Simulation summary

According to transition-state theory on rev-vdW-DF2//r2SCAN+rVV10, the reaction [CHO2]* + Ru(tmm)(CO)3 → [CHO2]Ru(tmm)(CO)2* + CO (Ru(tmm)(CO)3 = tricarbonyl(trimethylenemethane)ruthenium) at a full inhibitor layer of HCOOH (bound by HCOOH + OH* → CHO2* + H2O; 1.4 per nm²) on methylated a-SiO2 (SiOCH model) with 2.8 Si-CH3 and 1.4 OH per nm² (1.45 nm² cell, gas at 10 Pa) (remark: not checked against measurements; an unconfirmed saddle; one patch of a glass that a learned potential made; the slab may have a lower form; with estimated vibrations) has a log10 of the net turnover frequency in s⁻¹ at 150 °C, neglecting competing reactions of -19.0, a log10 of the net turnover frequency in s⁻¹ at 250 °C, neglecting competing reactions of -15.5 and a log10 of the net turnover frequency in s⁻¹ at 350 °C, neglecting competing reactions of -13.0.

According to rev-vdW-DF2, the reaction COOH* → CO* + OH* on Al-terminated θ-CuAl2(001) (remark: not checked against measurements) has a ΔrE for separately adsorbed species of -0.69 eV.

According to rev-vdW-DF2, Si2H6(ads) → SiH3SiH2(ads) + H(ads) on MoSi2(112) (tetragonal, Si termination, Mo precoverage 19.4 nm⁻²) (1.24 nm² cell) (remark: this method missed its lab check on clean surfaces' barriers; an adsorbed state may be short-lived; a pose with a barely broken bond is lower; the surface itself rearranges; the layer rearranges into a lower form than its reference; only an estimate, as no saddle converged) has a reverse activation barrier from the separately adsorbed products of 1.00 eV.

At the HSE06 on r2SCAN geometries level, a Ga atom (bonded to 4 O; 3.08 Å from the defect) at interstitial H (charge +1; as a hydroxyl; nearest metals Ga at 2.4 Å, Zn at 2.5 Å, Ga at 3.1 Å, In at 3.2 Å and Zn at 3.7 Å) in amorphous In-Ga-Zn oxide (In:Ga:Zn = 3:2:1) (remark: such values missed their lab check; a learned potential made the glass) shows a gallium-71 quadrupolar coupling C_Q of 10.2 MHz.

At the PBEsol ΔSCF on r2SCAN+rVV10 geometries level, a Cl atom (bonded to Ta of the surface; Cl-surface Ta 2.35 Å) of reacted Cl2 (split into 2 × Cl (on Ta)) on uncovered, distorted (100) face of TaN in its cubic phase (coverage 0.65 per nm²) (remark: not checked against measurements; the thin slab distorts; the surface is metastable, as it has a lower form; the slab is probably too thin, so it may be 0.4 eV off; other products may be lower) shows a ΔEB(Cl 2p3/2) vs. Cl bonded to Cl in Cl2(g), Φ of the adsorbate-free surface added of -5.43 eV.

At the ωB97M-V//ωB97X-D3(BJ) level, gaseous GeMe2 (name: dimethylgermanium) (remark: not checked against measurements; a structure keeps a stray imaginary mode) shows a VIE of 8.25 eV, a first adiabatic ionization energy of 7.84 eV, a VEA of 0.38 eV and an adiabatic electron affinity of 0.46 eV.

At the PBE0-D3(BJ)//ωB97X-D3(BJ) level, the gas-phase oxidative addition Ru(chd)(CO)2 + NH3 → RuH(NH2)(chd)(CO)2 (chd: 1,3-cyclohexadiene) (remark: the same calculation in ωB97M-V missed its lab check on transition metals' reaction enthalpies) shows an enthalpy of reaction at 298 K of 23.1 kJ mol⁻¹.

According to r²SCAN, TiSi2(011) [No. 70] (C54 structure, axes b < a < c, 16.7 Å slab, relaxed in the 1×1 cell, cut between atomic planes 2.08 Å apart, with Ti and Si outermost on both sides, for the outermost Si atom) (remark: r2SCAN probably overstates the clean faces' magnetism) has an outward displacement from the ideal bulk position of -0.06 Å, an in-plane shift Δr∥ from the bulk lattice site of 0.16 Å, a q_Bader of -0.76 e and a nearest Si–Ti separation of 2.506 Å.

According to transition-state theory on optB88-vdW//r2SCAN+rVV10, (cyclopentadienyl)tris(dimethylamido)hafnium adsorbed on a full inhibitor layer of trimethylamine (bound by NMe3 → C3H8N* + ½ H2; 3.4 per nm²), less one molecule per cell, on clean (110) facet of W (1.48 nm² cell) (remark: not checked against measurements; with estimated vibrations) has an activation energy of non-dissociative desorption at 250 °C (Arrhenius) of 1.11 eV, a log10 of the rate constant for non-dissociative desorption in s⁻¹ at 150 °C of 5.9, a log10 of the rate constant for non-dissociative desorption in s⁻¹ at 250 °C of 8.4 and a log10 of the rate constant for non-dissociative desorption in s⁻¹ at 350 °C of 10.1.

According to ωB97M-V//ωB97X-D3(BJ), the gas-phase dissociative ionization e⁻ + InMe(nPr) → In(nPr) + CH3⁺ + 2 e⁻ (remark: not checked against measurements) has a thermochemical threshold Eth(0 K) of 10.92 eV.

At the HSE06 on r2SCAN geometries level, an O atom (neighbours Zn at 1.94 Å (which has 4 O), Zn at 1.94 Å (4 O), Zn at 2.02 Å (4 O), In at 2.22 Å (4 O); 2.97 Å from the defect) at an O vacancy (charge +1; the missing O was bonded to 1 In and 3 Zn; nearest metals In at 1.8 Å, Zn at 2.2 Å, Zn at 2.4 Å, Zn at 2.5 Å and Ga at 3.5 Å) in non-crystalline InGaZnO4 formed by cooling at 270 kelvin per picosecond (remark: a learned potential made the glass; it may ionize in a larger cell; this form is never the stable one in HSE06) shows a s-orbital spin population in the atom's PAW sphere of 0.011 electrons and an atomic p spin population (PAW sphere) of 0.088 electrons.

At the ωB97M-V//ωB97X-D3(BJ) level, gaseous Mo(allyl)(CO) (name: (allyl)(carbonyl)molybdenum) (remark: a ground state's spin is unsure) shows a Mo 5s contribution to the orbital occupied by the extra electron at the optimized anion geometry of 58 %, a Mo 4d contribution to the orbital occupied by the extra electron at the optimized anion geometry of 13 %, a C 2p contribution to the orbital occupied by the extra electron at the optimized anion geometry of 8 %, a proportion of the added electron's orbital lying outside the occupied shells of the free atoms at the optimized anion geometry of 16 % and a r_rms of the extra electron's orbital in the relaxed anion of 2.5 Å.

At the HSE06 on r2SCAN+rVV10 geometries level, indium-doped HfO2, monoclinic P21/c polymorph, 6.25% cation-site substitution, 1.56% of O sites vacant as compensation (stress-free, one quasi-random Hf30In2O63 cell) (remark: not checked against measurements) shows a theoretical energy band gap (counting any defect levels) of 4.94 eV.

According to r²SCAN, an O atom (bonded to 2 In and 1 Ga; 3.11 Å from the defect) at an O vacancy (charge 0; the missing O was bonded to 1 In and 2 Ga; nearest metals Ga at 1.4 Å, Ga at 2.0 Å, In at 2.1 Å, Ga at 3.4 Å and Ga at 3.4 Å) in a-In-Ga-O (cation ratio In:Ga = 1:2) (remark: such values missed their lab check; a learned potential made the glass) has a ¹⁷O quadrupolar coupling constant C_Q of 5.36 MHz and an electric-field-gradient (EFG) asymmetry η of 0.45.

At the LAK on r2SCAN geometries level, an O atom (neighbours Ga at 1.77 Å (which has 4 O), Ga at 1.80 Å (4 O); 2.2 Å from the defect) at an O vacancy (charge +2; the missing O was bonded to 1 In and 2 Ga; nearest metals Ga at 2.0 Å, In at 2.4 Å, Ga at 2.5 Å, Ga at 3.4 Å and Ga at 3.7 Å) in a-In-Ga-O (cation ratio In:Ga = 1:5) (remark: such values missed their lab check; a learned potential made the glass; the structure isn't a minimum in HSE06; includes a lasting rearrangement of the glass) shows a ¹⁷O quadrupolar coupling constant C_Q of -6.60 MHz and an electric-field-gradient (EFG) asymmetry η of 0.71.

According to r2SCAN ΔSCF, the O atom (of those within 4 Å) whose 1s level changes most at interstitial H (charge -1) in a-In-Zn-O (cation ratio In:Zn = 1:2) (remark: not checked against measurements; a learned potential made the glass; without the cell's charged background, about 0.2 eV higher per unit of positive charge; some sites may ionize in a larger cell; some sites aren't minima in HSE06; some sites include a lasting rearrangement of the glass; most sites probably have a lower form) has an average O 1s binding energy shift of 8 sites with respect to the O average in the defect-free film of -0.09 eV, a minimum ΔEB(O 1s) over 8 sites, referenced to the mean for O in the defect-free film of -0.49 eV and a XPS binding-energy shift of O 1s from the oxygen average in the defect-free film (highest value among 8 sites) of 0.33 eV.

According to PBEsol on HSE06 geometries, the N_i defect in monoclinic ZrO2 [No. 14] (charge +2, spin 1/2, about C1 symmetry, nucleus: Zr with 7 O at 2.02 to 2.26 Å and 1 N at 2.61 Å, 2.61 Å from the atom with the most spin) has a quadrupolar coupling constant of ⁹¹Zr of 39.2 MHz and a ∫(ρ↑ − ρ↓) dV over the atom's Voronoi cell of 0.005 electrons.

At the r2SCAN ΔSCF on r2SCAN+rVV10 geometries level, a surface Cu atom (bonded to 9 Cu, and to S of the adsorbate; 0.1 Å above the adsorbate-free surface's top heavy atom) beside intact adsorbed thiophene on bare Cu(111) (coverage 1.14 per nm²) (remark: its lab check passed, but had no case like this) shows a Cu 2p3/2 core-level binding energy (CLBE, Fermi-level reference, aligned to one measured peak) of 932.85 eV, a Cu 2p3/2 binding energy shift relative to the substrate peak of 0.04 eV, a Cu 2p3/2 CLS in the initial-state approximation, relative to the substrate peak of 0.02 eV and a final-state contribution to the Cu 2p3/2 core-level shift relative to the substrate peak of 0.02 eV.

According to RPBE//rev-vdW-DF2, the reaction Co(Cp)* → Co* + (Cp)* on Co(0001) (remark: the saddle has no imaginary mode on a rigid slab) has an activation barrier relative to the adsorbed reactant of 1.23 eV.

According to harmonic transition-state theory on RPBE//rev-vdW-DF2, the reaction Ru(CH2CHCHCH2)(PhEt)* → Ru(CH2CHCHCH2)* + PhEt* on Ru(0001) precovered with 0.6 PhEt per nm² (1.59 nm² cell, PhEt: ethylbenzene) (remark: may be too fast, as any rise to the separated fragments isn't counted) has a base-10 logarithm of the reaction probability per incident gas molecule at 300 °C, if not blocked by the layer of -9.4.

At the PBE0-D3(BJ)//ωB97X-D3(BJ) level, the gas-phase ion-pair formation e⁻ + Ru(allyl)I(CO) → Ru(allyl)(CO)⁺ + I⁻ + e⁻ (remark: not checked against measurements) shows a thermochemical threshold Eth(0 K) of 6.96 eV.

According to scalar-relativistic r2SCAN, an isolated neutral Ge–Kr atom pair (lowest electronic state found, spin-unrestricted) has a number of spin-up minus spin-down electrons with the atoms 1.2 Å apart of 2, a number of spin-up minus spin-down electrons with the atoms 1.3 Å apart of 2, a number of spin-up minus spin-down electrons with the atoms 1.4 Å apart of 2, a number of spin-up minus spin-down electrons with the atoms 1.5 Å apart of 2, a number of spin-up minus spin-down electrons with the atoms 1.6 Å apart of 2 and a number of spin-up minus spin-down electrons with the atoms 1.8 Å apart of 2.

According to HSE06 on r2SCAN geometries, 4H-SiC (space group P6₃mc) in which Te replaces 6.25% of the C atoms (3.0×10²¹ cm⁻³) (periodic array of neutral dopants, site beside 4 Si (hexagonal), at the undoped r2SCAN lattice, site symmetry 3m, no spin-orbit coupling) (remark: not checked against measurements; another form is close in energy, and other methods may prefer it; one dopant per cell can't show mixed charge states) has a no. of free carriers per dopant (host conduction or valence band) of 0.00.

According to HSE06 on r2SCAN geometries, an In atom (neighbours O at 2.07, 2.15, 2.21, 2.23 and 2.24 Å; nearest metal Zn at 3.16 Å; 5.44 Å from the defect) at an O vacancy (charge +1; the missing O was bonded to 1 In, 1 Ga and 1 Zn; nearest metals In at 2.3 Å, Zn at 2.3 Å, Ga at 2.6 Å, Zn at 3.2 Å and Ga at 3.6 Å) in amorphous indium gallium zinc oxide with an atomic ratio of In:Ga:Zn = 1:3:2 (remark: not checked against measurements; a learned potential made the glass; it may ionize in a larger cell; this method's Ga and In couplings were 30 to 70% too small in two measured radicals; the isotropic part lacks core polarization; this form is never the stable one in HSE06) has an isotropic hyperfine interaction with the indium-115 nucleus of 87.0 MHz, a principal ¹¹⁵In hyperfine coupling constant of least magnitude of 86.0 MHz, a middle eigenvalue of the In-115 hyperfine matrix (ordered by magnitude) of 86.0 MHz and a principal value of A(¹¹⁵In) with the largest magnitude of 88.0 MHz.